Computed values

## Pd2CuPt3Rh3Ti3 (P-1)
PET-OMat-S (machine-learned potential) results
aggregate shear-wave velocity V_S: 2.894 km/s
Debye characteristic temperature from elastic data: 392.9 K

## Al2GaNiPd2Hf3 (Amm2), (010)-oriented surface, t_film = 18.2 Å
DFT-PBEsol results
DOS within ~0.2 eV of E_F: 0.512 states/eV per atom

## In2ScSe4 (R-3m), 2D sheet, 2-layer
rev-vdW-DF2 results
energy of cleavage: 0.31 J m-2

## SrAu2SiTe3Se (P1)
SG4 results
formation energy: -0.45 eV atom⁻¹